Simulation summary

- Si(100) 2×1 with both atoms of every dimer bearing one F, etch step F(g) → F (on its neighbour Si), with the surface's Si-Si parted (the first reaction of F• near the C-Si back bond of (*Si)2CF2; once the site has reacted with 1 F2; C in place of the reacting Si atom), 1.18 nm² cell: r2SCAN+rVV10 (remark: its electronic state is in doubt; the etchant has already bound at the start; the path was followed in a higher electronic state; the saddle may be that of another motion) ZPE correction to E_a, referenced to the start of the path -0.04 eV
- Ta(110) with 3.3×10¹⁴ F/cm² on its terrace, etch step *TaF3 + *F → TaF4(g) (the Ta is an adatom, and takes F from the terrace), 1.23 nm² cell: r2SCAN+rVV10 ZPE correction to E_a, referenced to the start of the path -0.02 eV
- amorphous Si2N2O with 1.7 NH2, 3.4 OH and 3.4 NH per nm², etch step (*N)(*O)2Si(NH2) + HF(g) + NH3(g) → (*N)(*O)2SiF + NH3(g) + NH3(g) (HF replacing NH2, with NH3 as the proton's relay), at the Si that starts bonded to O at 1.63, O at 1.64, N at 1.71 and N at 1.72 Å, whose 1.71 Å bond breaks, 1.18 nm² cell: r2SCAN+rVV10 (remark: a proton is already shared or passed in the adsorbed state; one patch of a glass that a learned potential made; one site of one small amorphous model; other bonds change too; the saddle covers only a later part of the step; the saddle may be that of another motion; the surface is metastable, as it has a lower form) zero-point vibrational energy (ZPVE) correction to the barrier height from the adsorbed state 0.01 eV
- amorphous AlOF model, ligand transfer F* + AlH(CH3)2 → H* + AlF(CH3)2, which hands H to a top Al atom (originally bonded to 4 F and 2 O), 1.39 nm² cell: r2SCAN+rVV10 (remark: one site of one small amorphous model; the saddle may be that of another motion; the starting site has a lower form) ΔE_ZPE for the barrier measured from the adsorbed state -0.08 eV, zero-point correction to the apparent activation barrier, measured from the separated reactants 0.03 eV
- Al(111) surface, no adsorbates or surface termination groups, reaction SiCl4 → SiCl3* + Cl* (dissociative adsorption), 1.10 nm² cell: r2SCAN+rVV10 ZPE(TS) − ZPE(adsorbed state) -0.03 eV, ΔZPE of the transition state relative to the separated reactants -0.03 eV, change in zero-point energy on adsorption, before reaction 0.01 eV, ΔZPE of reaction (separated reactants → product) -0.02 eV
- hydroxylated monoclinic HfO2(-111) surface bearing 2.3 terminal OH and 2.3 bridging OH per nm², reaction O-AlEt2* + H2O → O-AlEt(OH)* + C2H6 (co-reactant's ligand exchange; following O-H* + AlEt3 → O-AlEt2* + C2H6; the grafted Al is bonded to one O and one OH of the surface), 1.31 nm² cell: r2SCAN+rVV10 ZPE contribution to E_a (from the adsorbed state) -0.09 eV, zero-point energy of the transition state relative to that of the isolated reactants 0.02 eV, ZPE contribution to the adsorption energy of the intact reactant 0.11 eV, vibrational zero-point energy of the separated products relative to the separated reactants 0.10 eV
- beta-ZrF4 (-111), ligand transfer F* + SnCl4 → Cl* + SnFCl3, which hands Cl to a top Zr atom (originally bonded to 6 F), 1.80 nm² cell: r2SCAN+rVV10 (remark: the saddle may be that of another motion) ΔE_ZPE for the barrier measured from the adsorbed state 0.01 eV, zero-point correction to the apparent activation barrier, measured from the separated reactants 0.03 eV
- hydroxylated monoclinic-phase ZrO2(-111) slab with 2.3 on-top OH, 2.3 bridging OH and 2.3 H2O per nm², reaction O-H* + SiH(NMe2)3 → O-SiH(NMe2)2* + HNMe2 (first ligand exchange), 1.33 nm² cell: r2SCAN+rVV10 ZPE(TS) − ZPE(adsorbed state) 0.00 eV, ΔZPE of the transition state relative to the separated reactants 0.00 eV, change in zero-point energy on adsorption, before reaction 0.00 eV, zero-point vibrational contribution to the energy of reaction, from isolated reactants to isolated products 0.00 eV
- a-InGaZnO4 slab with a surface OH concentration of 6.9 per nm², reaction O-H* + Sn(iPr)(NMe2)3 → O-Sn(iPr)(NMe2)2* + HNMe2 (first ligand exchange), 1.16 nm² cell: r2SCAN+rVV10 (remark: one patch of a glass that a learned potential made) ZPE contribution to E_a (from the adsorbed state) -0.09 eV, zero-point energy of the transition state relative to that of the isolated reactants -0.09 eV, ZPE contribution to the adsorption energy of the intact reactant 0.00 eV, vibrational zero-point energy of the separated products relative to the separated reactants 0.01 eV
- Au(111) at zero adsorbate coverage, etch step SF6(g) → F (on 2 Au) + SF5 (on 2 Au), where the SF5 is held only through its F, with no bond from its S to the surface (SF6 breaking its S-F bond), 1.16 nm² cell: r2SCAN+rVV10 (remark: the saddle covers only a later part of the step; the saddle may be that of another motion) ΔE_ZPE for the barrier measured from the adsorbed state -0.17 eV, zero-point correction to the apparent activation barrier, measured from the separated reactants -0.17 eV
- otherwise clean InAs(001)-β2(2×4) surface, reaction C2H5* + H* → C2H6(g) (recombinative desorption) at a threefold atom at the trench's edge and the dimer atom that it bears (In-C2H5 and As-H), 2.96 nm² cell: r2SCAN+rVV10 change in activation barrier due to zero-point energy -0.08 eV, zero-point energy correction to the reaction energy to the separated products 0.07 eV
- H-terminated Si(001)-(2×1), reaction GeH3SiH3(g) + H* → GeH3* + SiH4(g) (exchange with a surface group; the molecule's Ge atom gives one of its own H atoms to the leaving group, and takes the surface's) at a surface Ge atom next to Si, 2.36 nm² cell: r2SCAN+rVV10 ZPE contribution to E_a (from the adsorbed state) -0.07 eV, zero-point energy of the transition state relative to that of the isolated reactants -0.04 eV, ZPE contribution to the adsorption energy of the intact reactant 0.03 eV, vibrational zero-point energy of the separated products relative to the separated reactants -0.01 eV
- CoCl2(10-14) carrying one additional CoCl2 formula unit, ligand transfer Cl* + Al(CH3)3 → CH3* + AlCl(CH3)2, which hands CH3 to the added Co atom (originally bonded to 4 Cl), 1.49 nm² cell: r2SCAN+rVV10 (remark: the saddle covers only part of the step) ΔE_ZPE for the barrier measured from the adsorbed state -0.02 eV, zero-point correction to the apparent activation barrier, measured from the separated reactants 0.07 eV
- clean GaN(10-10) surface, etch step *NH2 + *NH → *N + NH3(g) (NH3 forming from NH2 and a neighbouring NH; once the site has reacted with 3 HBr), 0.99 nm² cell: r2SCAN+rVV10 (remark: the initial surface may have a lower form) zero point correction to the reaction barrier -0.18 eV, zero-point correction to the reaction energy to the separated products -0.16 eV
- β-Si3N4(0001) with 6.0 NH2 and 6.0 NH per nm², reaction N-H* + InCp → N-In* + CpH (first ligand exchange), 1.50 nm² cell: r2SCAN+rVV10 ZPE contribution to E_a (from the adsorbed state) -0.11 eV, zero-point energy of the transition state relative to that of the isolated reactants -0.10 eV, ZPE contribution to the adsorption energy of the intact reactant 0.01 eV, vibrational zero-point energy of the separated products relative to the separated reactants -0.04 eV
- OH-terminated α-cristobalite SiO2(101), 4.9 single SiOH/nm², reaction O-WCl4* + BH3 → O-WHCl3* + BH2Cl (ligand swap with a co-reactant; following O-H* + WCl5 → O-WCl4* + HCl; the grafted W is bonded to one O and one OH of the surface), 1.63 nm² cell: r2SCAN+rVV10 ZPE(TS) − ZPE(adsorbed state) -0.08 eV, ΔZPE of the transition state relative to the separated reactants 0.04 eV, change in zero-point energy on adsorption, before reaction 0.12 eV, zero-point vibrational contribution to the energy of reaction, from isolated reactants to isolated products 0.00 eV
- H-terminated Ge(001)-(2×1), reaction Si3H8(g) + H* → Si2H5* + SiH4(g) (exchange with a surface group; the molecule's Si atom gives one of its own H atoms to the leaving group, and takes the surface's) at a surface Sn atom next to Ge, 2.56 nm² cell: r2SCAN+rVV10 ZPE(TS) − ZPE(adsorbed state) -0.04 eV, ΔZPE of the transition state relative to the separated reactants -0.01 eV, change in zero-point energy on adsorption, before reaction 0.04 eV, zero-point vibrational contribution to the energy of reaction, from isolated reactants to isolated products 0.02 eV
- InP(110) (clean surface), reaction Sb(CH3)3(g) → Sb(CH3)2* + CH3* (dissociative adsorption; Sb(CH3)2 goes to the P atom and CH3 to the In atom) at two top atoms that face each other across a trough (bare In and bare P), 1.47 nm² cell: r2SCAN+rVV10 ZPE contribution to E_a (from the adsorbed state) -0.05 eV, zero-point energy of the transition state relative to that of the isolated reactants -0.04 eV, ZPE contribution to the adsorption energy of the intact reactant 0.01 eV, ΔZPE of reaction from the separated reactants to the product -0.02 eV
- Ge(100) 2×1 with both atoms of every dimer bearing one H, etch step (*Ge)2GeI2 + I(g) → (*Ge)GeI3 + *Ge• (I• breaking the Ge-Ge back bond; once the site has reacted with 1 HI), 1.28 nm² cell: r2SCAN+rVV10 (remark: a structure isn't fully relaxed; its electronic state is in doubt; the saddle may be that of another motion) zero-point correction to the activation barrier (from an intermediate) 0.00 eV
- bare α-Al2O3(0001), reaction SiCl4 → SiCl3* + Cl* (dissociative adsorption), 1.37 nm² cell: r2SCAN+rVV10 ZPE contribution to E_a (from the adsorbed state) -0.02 eV, zero-point energy of the transition state relative to that of the isolated reactants -0.01 eV, ZPE contribution to the adsorption energy of the intact reactant 0.02 eV, ΔZPE of reaction from the separated reactants to the product 0.01 eV
- clean InSb(110), reaction Ga(C2H5)3(g) → Ga(C2H5)2* + C2H5* (dissociative adsorption; Ga(C2H5)2 goes to the Sb atom and C2H5 to the In atom) at two bonded surface atoms (bare In and bare Sb), 1.80 nm² cell: r2SCAN+rVV10 ZPE(TS) − ZPE(adsorbed state) 0.00 eV, ΔZPE of the transition state relative to the separated reactants 0.01 eV, change in zero-point energy on adsorption, before reaction 0.01 eV, ΔZPE of reaction (separated reactants → product) -0.01 eV